## wolframite-type MgMoO4 [P2/c], (010) slab
r2SCAN+U results
ionization potential (IP): 7.16 eV

## HgCd2Se2S [P3m1]
DFT-HSE06 results
computed band gap Eg: 0.79 eV

## Ti8C2N3 [C2/m], neutral nitrogen monovacancy (V_N)
r2SCAN with the RPA's correction results
V_N formation energy (RPA-corrected): 4.12 eV

## Ag5SiO4 [Pnnm]
r2SCANh results
computed band gap Eg: 1.58 eV

## C15 ZrCo2 [Fd-3m], (311) surface
DFT-r2SCAN results
γ_surf: 2.33 J/m2

## MgCd2Se3 [Imm2], (100) slab
DFT-r2SCAN results
γ_surf: 0.43 J/m2

## MoRhP [Pnma], (111) slab
DFT-r2SCAN results
workfunction: 4.53 eV

## La4AuTe3 [Cmmm]
DFT-r2SCAN results
remark: the magnetic order is undecided
largest atomic magnetic moment: 0.06 Bohr magnetons
magnetic polarization J: 0.03 T
Fermi-level spin polarization magnitude: 25 %
energy of the lowest non-ferromagnetic order relative to the ferromagnetic state: 1 meV per magnetic atom